Relaxed structures from a DFT study of Mg on Si's site next to interstitial F in SiC (P63mc)

They can include metastable forms and reference structures, such as a clean host or a free molecule. Learned potentials proposed many of the starting structures, and made any amorphous part.

A periodic cell (C200FMgSi199, charge -1), relaxed in HSE06:
401
Lattice="15.3642 0 0 -7.6821 13.3058 0 0 0 20.1129" pbc="T T T"
Si -1.537 2.662 -0.001
Si 1.535 2.661 0.003
Si 4.61 2.661 0.005
Si 7.686 2.661 0.004
Si 10.759 2.662 0.001
Si -3.072 5.323 0
Si -0.002 5.324 0.002
Si 3.072 5.324 0.003
Si 6.147 5.325 0.003
Si 9.223 5.325 0.004
Si -4.608 7.983 0
Si -1.536 7.983 0
Si 1.535 7.984 -0.001
Si -3.073 10.64 0.004
Si 0.002 10.641 0
Si -4.61 13.304 0.003
Si -1.534 13.303 0.004
C 3.071 -0.001 1.884
C 6.147 -0.001 1.885
C 12.292 0 1.881
C 15.361 -0.001 1.876
C 1.534 2.661 1.884
C 4.609 2.662 1.883
C 7.684 2.661 1.885
C 10.759 2.662 1.882
C 13.826 2.662 1.881
C -3.073 5.323 1.886
C -0.002 5.324 1.884
C 3.072 5.325 1.884
C 6.146 5.325 1.884
C 9.221 5.325 1.885
C -4.609 7.984 1.885
C -1.537 7.984 1.886
C 1.535 7.985 1.881
C 4.609 7.988 1.876
C 7.684 7.986 1.88
C -3.073 10.642 1.885
C 0.001 10.642 1.882
C 3.073 10.645 1.881
C 6.146 10.645 1.88
C 9.218 10.642 1.88
C 1.541 13.304 1.877
Si -0.004 1.772 2.507
Si 3.074 1.775 2.514
Si 6.144 1.775 2.514
Si 9.224 1.771 2.507
Si 12.292 1.774 2.513
Si -1.537 4.436 2.516
Si 1.534 4.437 2.511
Si 4.609 4.434 2.514
Si 7.685 4.437 2.511
Si 10.756 4.436 2.516
Si -3.073 7.097 2.517
Si 0 7.097 2.516
Si 3.073 7.102 2.507
Si 6.146 7.103 2.505
Si 9.219 7.098 2.516
Si -4.61 9.757 2.516
Si -1.536 9.757 2.516
Si 1.537 9.758 2.513
Si 4.609 9.76 2.511
Si 7.681 9.758 2.512
Si -6.151 12.416 2.505
Si -3.073 12.416 2.511
Si 0.006 12.416 2.506
Si 3.074 12.418 2.512
Si 6.144 12.418 2.511
C -0.01 1.769 4.39
C 3.072 1.775 4.4
C 6.144 1.775 4.4
C 9.229 1.769 4.388
C 12.291 1.773 4.402
C -1.537 4.436 4.406
C 1.533 4.438 4.396
C 4.608 4.436 4.4
C 7.684 4.438 4.394
C 10.755 4.436 4.406
C -3.073 7.097 4.407
C -0.001 7.098 4.406
C 3.072 7.108 4.39
C 6.145 7.11 4.386
C 9.218 7.098 4.406
C -4.61 9.758 4.406
C -1.537 9.758 4.406
C 1.537 9.759 4.402
C 4.608 9.762 4.4
C 7.68 9.759 4.4
C -6.158 12.413 4.386
C -3.074 12.416 4.394
C 0.01 12.413 4.387
C 3.075 12.418 4.401
C 6.142 12.418 4.4
Si 12.291 0 5.026
Si 1.524 2.657 5.006
Si 4.607 2.663 5.047
Si 7.694 2.655 5.002
Si 10.756 2.66 5.026
Si 13.826 2.66 5.026
Si -3.074 5.322 5.031
Si 0 5.322 5.03
Si 3.071 5.336 5.006
Si 6.145 5.339 5.001
Si 9.216 5.322 5.031
Si -4.611 7.985 5.031
Si -1.537 7.985 5.031
Si 1.537 7.987 5.026
Si 4.609 7.989 5.021
Si 7.68 7.987 5.025
Si -3.073 10.648 5.031
Si 0.002 10.645 5.026
Si 3.073 10.646 5.026
Si 6.144 10.646 5.025
Si 9.215 10.645 5.025
Si -4.624 13.299 5.001
Si -1.525 13.299 5.002
Si 1.54 13.304 5.022
Si 7.677 13.304 5.021
C 12.29 0 6.91
C 7.715 2.648 6.862
C 1.504 2.652 6.87
C 4.607 2.663 6.939
C 10.759 2.66 6.91
C 13.821 2.66 6.909
C -3.074 5.323 6.915
C -0.001 5.323 6.916
C 9.216 5.322 6.916
C 3.065 5.356 6.87
C 6.148 5.362 6.86
C -4.611 7.985 6.915
C -1.537 7.985 6.915
C 1.534 7.991 6.909
C 4.608 7.991 6.905
C 7.682 7.991 6.908
C -3.074 10.647 6.916
C 0.003 10.643 6.91
C 3.073 10.647 6.91
C 6.143 10.646 6.909
C 9.213 10.642 6.908
C -4.642 13.285 6.86
C -1.508 13.285 6.861
C 1.54 13.304 6.907
C 7.675 13.304 6.905
Si 4.607 0.781 7.48
Si 1.535 0.888 7.526
Si 7.679 0.889 7.526
Si 10.754 0.887 7.541
Si 13.825 0.887 7.54
Si -0.01 3.545 7.547
Si 9.223 3.544 7.549
Si 12.289 3.546 7.543
Si 2.985 3.6 7.496
Si 6.236 3.604 7.48
Si -1.537 6.21 7.545
Si 1.534 6.221 7.547
Si 4.608 6.211 7.526
Si 7.68 6.219 7.546
Si 10.752 6.209 7.546
Si -3.074 8.873 7.546
Si 0.001 8.874 7.543
Si 3.072 8.873 7.54
Si 6.145 8.873 7.54
Si 9.215 8.873 7.542
Si -4.618 11.529 7.546
Si -1.53 11.531 7.549
Si 1.536 11.533 7.541
Si 4.608 11.533 7.54
Si 7.68 11.532 7.54
C 4.604 0.601 9.27
Mg 4.605 2.664 9.258
C 2.853 3.676 9.315
C 6.391 3.696 9.271
C 1.535 0.888 9.419
C 7.677 0.89 9.421
C 10.756 0.885 9.434
C 13.823 0.885 9.433
C -0.042 3.541 9.439
C 9.26 3.54 9.443
C 12.291 3.548 9.434
C -1.539 6.211 9.436
C 1.522 6.25 9.439
C 4.608 6.211 9.419
C 10.756 6.211 9.436
C 7.698 6.255 9.438
C -3.073 8.869 9.436
C 0 8.872 9.434
C 3.073 8.876 9.433
C 6.144 8.876 9.432
C 9.217 8.872 9.433
C -4.641 11.496 9.438
C -1.508 11.501 9.443
C 1.539 11.533 9.434
C 4.608 11.533 9.433
C 7.677 11.531 9.432
Si 0.005 0.004 10.045
Si 9.209 0.006 10.048
Si 1.53 2.679 10.026
Si 7.682 2.684 10.025
Si 0.002 5.321 10.048
Si 3.054 5.32 10.026
Si 6.167 5.319 10.015
Si 9.214 5.321 10.049
Si 4.609 7.978 10.045
Si -3.074 10.65 10.049
Si -4.596 13.289 10.015
Si -1.556 13.295 10.025
Si 12.29 -0.001 10.052
Si 10.767 2.66 10.056
Si 13.814 2.661 10.054
Si -3.074 5.322 10.053
Si -4.611 7.985 10.052
Si -1.536 7.985 10.053
Si 1.53 7.996 10.054
Si 7.687 7.998 10.054
Si 0.007 10.635 10.056
Si 3.073 10.647 10.052
Si 6.143 10.647 10.051
Si 9.209 10.633 10.054
F 4.918 2.48 10.997
C 0.002 0.002 11.939
C 3.079 0.01 11.936
C 9.215 0.002 11.943
C 12.291 0 11.942
C 1.541 2.661 11.941
C 10.757 2.66 11.946
C 13.823 2.66 11.944
C -3.073 5.322 11.942
C 0.003 5.321 11.942
C 3.076 5.319 11.94
C 6.141 5.313 11.935
C 9.214 5.32 11.944
C -4.61 7.984 11.942
C -1.536 7.985 11.942
C 1.536 7.989 11.944
C 4.609 7.982 11.939
C 7.682 7.988 11.944
C 0.002 10.644 11.946
C 3.073 10.646 11.942
C 6.145 10.645 11.941
C 9.215 10.644 11.944
C -3.073 10.65 11.944
C 6.14 0.017 11.953
C 7.665 2.658 11.953
C 4.622 2.654 12.364
Si -0.001 1.777 12.564
Si 9.216 1.78 12.568
Si 12.291 1.773 12.573
Si -1.535 4.435 12.567
Si 1.541 4.433 12.57
Si 7.676 4.43 12.575
Si 10.753 4.435 12.568
Si -3.073 7.097 12.566
Si 0.001 7.096 12.567
Si 3.07 7.096 12.564
Si 6.148 7.092 12.561
Si 9.217 7.095 12.567
Si -4.609 9.76 12.567
Si -1.537 9.76 12.568
Si 1.537 9.759 12.573
Si 4.609 9.756 12.566
Si 7.681 9.759 12.572
Si -6.141 12.42 12.561
Si -3.071 12.427 12.575
Si -0.006 12.419 12.568
Si 3.071 12.42 12.567
Si 6.147 12.42 12.566
Si 3.016 1.744 12.656
Si 6.215 1.734 12.732
Si 4.608 4.5 12.655
C 0.002 1.775 14.464
C 3.059 1.765 14.529
C 9.225 1.774 14.469
C 12.294 1.773 14.466
C -1.535 4.435 14.463
C 1.54 4.434 14.472
C 7.681 4.431 14.477
C 10.756 4.435 14.464
C 4.611 4.452 14.529
C -3.072 7.096 14.461
C 0.001 7.096 14.463
C 3.073 7.095 14.464
C 6.148 7.095 14.462
C 9.219 7.096 14.463
C -4.608 9.758 14.463
C -1.536 9.757 14.464
C 1.539 9.756 14.466
C 4.611 9.756 14.461
C 7.682 9.758 14.465
C -6.143 12.418 14.462
C -3.069 12.423 14.477
C 0.004 12.413 14.469
C 3.075 12.418 14.462
C 6.148 12.419 14.461
C 6.186 1.751 14.581
Si 0.002 0 15.081
Si 9.221 -0.001 15.085
Si 12.293 -0.001 15.081
Si -1.535 2.661 15.082
Si 1.527 2.664 15.109
Si 4.617 2.657 15.129
Si 7.709 2.664 15.129
Si 10.76 2.661 15.084
Si -3.072 5.323 15.081
Si 0.001 5.322 15.084
Si 3.066 5.33 15.109
Si 6.155 5.33 15.109
Si 9.22 5.322 15.086
Si -4.608 7.983 15.081
Si -1.536 7.983 15.081
Si 1.537 7.982 15.082
Si 4.611 7.982 15.081
Si 7.683 7.983 15.081
Si -6.145 10.644 15.081
Si -3.072 10.644 15.086
Si 0.003 10.641 15.084
Si 3.075 10.644 15.081
Si 6.146 10.645 15.081
Si -4.611 13.294 15.109
Si -1.525 13.282 15.129
C 0.002 0 16.969
C 9.22 -0.001 16.973
C 12.293 -0.001 16.969
C -1.535 2.662 16.97
C 1.532 2.664 16.989
C 4.611 2.661 17.003
C 7.696 2.666 17.003
C 10.758 2.662 16.973
C -3.071 5.323 16.969
C 0 5.323 16.973
C 3.068 5.325 16.989
C 6.152 5.325 16.989
C 9.222 5.323 16.975
C -4.608 7.983 16.969
C -1.536 7.983 16.969
C 1.537 7.982 16.97
C 4.611 7.983 16.969
C 7.684 7.983 16.97
C -6.144 10.644 16.97
C -3.072 10.641 16.975
C 0.001 10.642 16.973
C 3.074 10.644 16.969
C 6.146 10.645 16.968
C -4.608 13.299 16.989
C -1.533 13.292 17.003
Si 1.536 0.886 17.606
Si 4.611 0.881 17.617
Si 7.687 0.885 17.613
Si 10.758 0.888 17.598
Si 13.829 0.887 17.596
Si 12.294 3.549 17.598
Si -0.003 3.551 17.607
Si 3.07 3.55 17.615
Si 6.152 3.551 17.617
Si 9.229 3.553 17.614
Si -1.536 6.21 17.599
Si 1.533 6.211 17.607
Si 4.61 6.211 17.606
Si 7.688 6.212 17.607
Si 10.758 6.211 17.599
Si -3.072 8.868 17.599
Si 0.001 8.868 17.598
Si 3.073 8.87 17.596
Si 6.147 8.871 17.596
Si 9.22 8.87 17.596
Si -4.608 11.526 17.607
Si -1.535 11.521 17.614
Si 1.538 11.53 17.598
Si 4.61 11.531 17.597
Si 7.683 11.531 17.596
C 1.536 0.886 19.494
C 4.61 0.885 19.502
C 7.685 0.886 19.499
C 10.757 0.888 19.489
C 13.828 0.888 19.487
C 3.072 3.549 19.5
C 6.148 3.549 19.502
C -0.002 3.55 19.495
C 9.224 3.551 19.5
C 12.293 3.55 19.489
C -1.537 6.21 19.491
C 1.534 6.21 19.495
C 4.61 6.211 19.494
C 7.686 6.211 19.495
C 10.757 6.21 19.491
C -3.072 8.868 19.491
C 0 8.869 19.489
C 3.072 8.871 19.487
C 6.147 8.871 19.487
C 9.221 8.87 19.487
C -4.608 11.528 19.496
C -1.536 11.526 19.5
C 1.537 11.53 19.489
C 4.61 11.532 19.488
C 7.683 11.531 19.487
Si 12.292 0 20.11
Si 15.363 -0.001 20.109
Si 4.61 7.986 20.109
Si 7.685 7.985 20.111
Si -6.145 10.642 20.111
Si 3.073 10.644 20.11
Si 6.146 10.645 20.109
Si 1.54 13.304 20.111

A periodic cell (C200FMgSi199, charge +1, net moment 2 μB), relaxed in DD-r2SCAN (15.1% exact exchange):
401
Lattice="15.3472 0 0 -7.6736 13.2911 0 0 0 20.0951" pbc="T T T"
Si 4.601 2.658 0.002
Si 7.673 2.658 0.003
Si 10.745 2.658 0.002
Si -3.066 5.318 0.002
Si 0 5.317 -0.001
Si 3.065 5.318 0.002
Si 6.137 5.32 0.003
Si 9.21 5.32 0.003
Si -4.602 7.978 0
Si -1.534 7.975 -0.001
Si 1.534 7.975 -0.001
Si 4.601 7.978 0
Si 7.673 7.979 -0.002
Si -3.07 10.632 -0.002
Si 0 10.631 0
Si 3.069 10.632 -0.002
Si -1.536 13.289 0.001
Si 1.536 13.289 0.001
C 0 -0.001 1.879
C -1.533 2.658 1.879
C 1.532 2.658 1.879
C 4.602 2.657 1.885
C 7.673 2.658 1.884
C 10.745 2.657 1.885
C -3.067 5.317 1.884
C 0 5.316 1.883
C 3.066 5.317 1.884
C 6.138 5.318 1.886
C 9.208 5.318 1.886
C -4.602 7.976 1.882
C -1.535 7.974 1.883
C 1.534 7.974 1.883
C 4.602 7.976 1.882
C 7.673 7.978 1.879
C -6.139 10.633 1.88
C -3.07 10.63 1.88
C 0 10.63 1.882
C 3.07 10.63 1.88
C 6.139 10.633 1.88
C -4.608 13.289 1.876
C -1.536 13.29 1.884
C 1.536 13.29 1.884
C 4.607 13.289 1.876
Si 0 1.77 2.506
Si 3.063 1.768 2.5
Si 6.139 1.771 2.506
Si 9.208 1.771 2.506
Si 12.284 1.768 2.5
Si -1.533 4.429 2.509
Si 1.533 4.429 2.509
Si 4.6 4.432 2.504
Si 7.673 4.429 2.506
Si 10.747 4.432 2.504
Si -3.069 7.089 2.51
Si 0 7.088 2.511
Si 3.068 7.089 2.51
Si 6.138 7.095 2.502
Si 9.208 7.095 2.502
Si -4.605 9.747 2.508
Si -1.535 9.745 2.51
Si 1.535 9.745 2.51
Si 4.605 9.747 2.508
Si 7.673 9.749 2.508
Si -6.141 12.403 2.506
Si -3.075 12.401 2.502
Si 0 12.4 2.505
Si 3.075 12.401 2.502
Si 6.14 12.403 2.506
C 0 1.768 4.396
C 3.059 1.764 4.386
C 6.139 1.77 4.401
C 9.208 1.77 4.401
C 12.288 1.764 4.386
C -1.534 4.428 4.401
C 1.534 4.428 4.401
C 4.601 4.43 4.392
C 7.673 4.428 4.401
C 10.746 4.43 4.392
C -3.07 7.088 4.401
C 0 7.087 4.402
C 3.069 7.088 4.401
C 6.139 7.098 4.388
C 9.208 7.098 4.388
C -4.606 9.746 4.398
C -1.536 9.745 4.401
C 1.535 9.745 4.401
C 4.606 9.746 4.398
C 7.673 9.748 4.398
C -6.142 12.401 4.397
C -3.079 12.398 4.387
C 0 12.4 4.393
C 3.078 12.398 4.387
C 6.141 12.401 4.397
Si 4.586 2.65 4.986
Si 10.76 2.65 4.986
Si -1.531 2.655 5.014
Si 1.53 2.655 5.014
Si 7.673 2.655 5.014
Si -3.067 5.316 5.018
Si 0 5.315 5.021
Si 3.067 5.316 5.018
Si 6.135 5.332 4.987
Si 9.212 5.332 4.987
Si -4.603 7.977 5.016
Si -1.535 7.973 5.021
Si 1.534 7.973 5.021
Si 4.603 7.977 5.016
Si 7.673 7.979 5.014
Si -3.073 10.629 5.016
Si 0 10.629 5.02
Si 3.072 10.629 5.016
Si 6.139 10.632 5.018
Si 9.207 10.632 5.018
Si -4.61 13.285 5.013
Si -1.546 13.277 4.994
Si 1.546 13.277 4.994
Si 4.609 13.285 5.013
Si 7.673 13.288 5.018
C 4.569 2.642 6.861
C 10.778 2.642 6.861
C -1.528 2.652 6.899
C 1.528 2.652 6.899
C -3.069 5.315 6.906
C 0 5.314 6.907
C 3.068 5.315 6.906
C 6.132 5.349 6.864
C 9.215 5.349 6.864
C -4.604 7.978 6.902
C -1.535 7.972 6.907
C 1.535 7.972 6.907
C 4.604 7.978 6.902
C 7.673 7.976 6.902
C -3.076 10.625 6.901
C 0 10.629 6.907
C 3.076 10.625 6.901
C 6.14 10.63 6.904
C 9.206 10.63 6.904
C -4.61 13.285 6.899
C -1.562 13.264 6.866
C 1.561 13.264 6.866
C 4.609 13.285 6.899
C 7.673 13.287 6.903
C 7.673 2.651 6.953
Si 6.046 3.591 7.422
Si 9.301 3.591 7.422
Si 7.673 0.754 7.477
Si 1.531 0.881 7.531
Si 4.597 0.875 7.517
Si 10.75 0.875 7.517
Si 13.816 0.881 7.531
Si 0 3.541 7.531
Si 3.049 3.541 7.526
Si 12.297 3.541 7.526
Si -1.532 6.202 7.535
Si 1.532 6.202 7.535
Si 4.595 6.216 7.529
Si 7.673 6.209 7.519
Si 10.752 6.216 7.529
Si -3.07 8.858 7.533
Si 0 8.857 7.536
Si 3.07 8.858 7.533
Si 6.138 8.862 7.533
Si 9.209 8.862 7.533
Si -4.607 11.513 7.532
Si -1.545 11.5 7.534
Si 1.545 11.5 7.534
Si 4.607 11.513 7.532
Si 7.673 11.516 7.533
Mg 7.673 2.641 9.179
C 7.673 0.631 9.312
C 5.845 3.709 9.274
C 9.501 3.709 9.274
C 1.532 0.881 9.423
C 4.603 0.88 9.412
C 10.743 0.88 9.412
C 13.815 0.881 9.423
C 0 3.543 9.422
C 3.034 3.542 9.42
C 12.313 3.542 9.42
C -1.533 6.201 9.426
C 1.532 6.201 9.426
C 4.59 6.225 9.426
C 7.673 6.197 9.419
C 10.756 6.225 9.426
C -3.071 8.854 9.424
C 0 8.856 9.426
C 3.07 8.854 9.424
C 6.14 8.86 9.425
C 9.207 8.86 9.425
C -4.608 11.514 9.424
C -1.557 11.487 9.426
C 1.556 11.487 9.426
C 4.608 11.514 9.424
C 7.673 11.516 9.424
Si -1.518 2.649 10.049
Si 1.517 2.649 10.049
Si 4.553 2.641 10.047
Si 10.794 2.641 10.047
Si -3.062 5.317 10.048
Si 0 5.314 10.047
Si 3.062 5.317 10.048
Si -1.534 7.973 10.047
Si 1.534 7.973 10.048
Si 7.673 7.981 10.049
Si -3.08 10.62 10.049
Si 0 10.628 10.044
Si 3.079 10.62 10.049
Si 6.141 10.633 10.047
Si 9.205 10.633 10.047
Si -4.609 13.284 10.043
Si -1.537 13.266 10.035
Si 1.537 13.266 10.035
Si 4.608 13.284 10.043
Si 7.673 13.285 10.046
Si 6.127 5.358 10.065
Si 9.219 5.358 10.065
Si -4.602 7.989 10.052
Si 4.602 7.989 10.052
F 7.673 3.049 10.902
C 0 -0.001 11.931
C 3.07 0 11.929
C 6.141 0.005 11.931
C 9.206 0.005 11.931
C 12.276 0 11.929
C -1.534 2.657 11.932
C 1.533 2.657 11.932
C 4.612 2.66 11.932
C 10.734 2.66 11.932
C 0 5.315 11.931
C 3.072 5.314 11.933
C 12.274 5.314 11.933
C -4.605 7.976 11.935
C -1.535 7.974 11.931
C 1.535 7.974 11.931
C 4.604 7.976 11.935
C 7.673 7.973 11.935
C -6.139 10.632 11.932
C -3.072 10.63 11.933
C 0 10.635 11.931
C 3.072 10.63 11.933
C 6.139 10.632 11.932
C 6.148 5.31 11.953
C 9.198 5.31 11.953
C 7.673 2.689 12.306
Si 6.088 1.74 12.635
Si 9.259 1.74 12.635
Si 0 1.769 12.564
Si 3.063 1.769 12.563
Si 12.283 1.769 12.563
Si -1.534 4.43 12.562
Si 1.534 4.43 12.562
Si 4.603 4.433 12.575
Si 10.743 4.433 12.575
Si -3.068 7.089 12.563
Si 0 7.088 12.561
Si 3.068 7.089 12.563
Si 6.134 7.098 12.573
Si 9.212 7.098 12.573
Si -4.605 9.749 12.566
Si -1.535 9.747 12.561
Si 1.534 9.747 12.561
Si 4.605 9.749 12.566
Si 7.673 9.75 12.563
Si -6.14 12.404 12.561
Si -3.071 12.4 12.561
Si 0 12.405 12.565
Si 3.07 12.4 12.561
Si 6.139 12.404 12.561
Si 7.673 4.515 12.722
C 0 7.089 14.45
C -6.138 12.407 14.45
C 6.138 12.407 14.45
C 0 1.773 14.452
C 3.07 1.775 14.452
C 6.13 1.769 14.502
C 9.217 1.769 14.502
C 12.276 1.775 14.452
C -1.536 4.431 14.451
C 1.535 4.431 14.451
C 4.608 4.433 14.465
C 10.738 4.433 14.464
C -3.07 7.09 14.452
C 3.069 7.09 14.452
C 6.136 7.096 14.461
C 9.211 7.096 14.461
C -1.535 9.748 14.45
C 1.534 9.748 14.45
C 7.673 9.75 14.452
C -4.604 9.75 14.453
C 4.603 9.75 14.453
C -3.068 12.407 14.452
C 0 12.409 14.457
C 3.067 12.407 14.452
C 7.673 4.473 14.56
Si 0 0.001 15.072
Si 3.069 0.001 15.074
Si 12.277 0.001 15.074
Si -1.534 2.66 15.074
Si 1.533 2.66 15.074
Si 4.594 2.663 15.097
Si 7.673 2.667 15.119
Si 10.752 2.663 15.097
Si -3.067 5.319 15.078
Si 0 5.318 15.072
Si 3.067 5.319 15.078
Si 6.124 5.338 15.119
Si 9.223 5.338 15.119
Si -4.6 7.981 15.078
Si -1.534 7.976 15.073
Si 1.533 7.976 15.073
Si 4.599 7.981 15.078
Si 7.673 7.981 15.08
Si -6.139 10.635 15.073
Si -3.068 10.634 15.074
Si 0 10.632 15.075
Si 3.068 10.634 15.074
Si 6.138 10.635 15.073
Si -1.536 13.282 15.095
Si 1.536 13.282 15.095
C 0 0.001 16.954
C 3.07 0.002 16.956
C 12.277 0.002 16.956
C -1.535 2.66 16.956
C 1.534 2.66 16.956
C 4.6 2.662 16.972
C 7.673 2.66 16.985
C 10.747 2.662 16.972
C -3.068 5.319 16.96
C 0 5.318 16.955
C 3.067 5.319 16.96
C 6.129 5.325 16.987
C 9.218 5.325 16.987
C -4.602 7.977 16.96
C -1.534 7.976 16.955
C 1.534 7.976 16.955
C 4.601 7.977 16.96
C 7.673 7.977 16.961
C -6.139 10.635 16.955
C -3.068 10.634 16.956
C 0 10.633 16.958
C 3.068 10.634 16.956
C 6.138 10.635 16.955
C -1.535 13.288 16.97
C 1.534 13.288 16.97
Si 1.534 0.887 17.583
Si 4.602 0.886 17.591
Si 7.673 0.883 17.599
Si 10.745 0.886 17.591
Si 13.813 0.887 17.583
Si 0 3.546 17.583
Si 3.065 3.548 17.592
Si 6.134 3.549 17.602
Si 9.213 3.549 17.602
Si 12.282 3.548 17.592
Si -1.533 6.205 17.585
Si 1.532 6.205 17.585
Si 4.595 6.209 17.599
Si 7.673 6.209 17.599
Si 10.751 6.209 17.599
Si -3.067 8.863 17.585
Si 0 8.861 17.585
Si 3.067 8.863 17.585
Si 6.137 8.864 17.586
Si 9.21 8.864 17.586
Si -4.604 11.519 17.584
Si -1.535 11.516 17.591
Si 1.534 11.516 17.591
Si 4.603 11.519 17.584
Si 7.673 11.52 17.583
C 1.534 0.887 19.471
C 4.603 0.886 19.477
C 7.673 0.885 19.483
C 10.744 0.886 19.477
C 13.813 0.887 19.471
C 0 3.546 19.472
C 3.067 3.546 19.478
C 6.137 3.546 19.485
C 9.21 3.546 19.485
C 12.279 3.546 19.478
C -1.533 6.204 19.474
C 1.533 6.204 19.474
C 4.599 6.206 19.483
C 7.673 6.205 19.483
C 10.747 6.206 19.483
C -3.068 8.861 19.473
C 0 8.86 19.474
C 3.067 8.861 19.473
C 6.137 8.862 19.474
C 9.209 8.862 19.474
C -4.604 11.519 19.472
C -1.535 11.517 19.478
C 1.534 11.517 19.478
C 4.603 11.519 19.472
C 7.673 11.519 19.472
Si 0 0 20.091
Si 3.067 -0.001 20.091
Si 12.28 -0.001 20.091
Si -1.533 2.659 20.092
Si 1.532 2.659 20.092
Si -6.139 10.634 20.092
Si 6.138 10.634 20.092
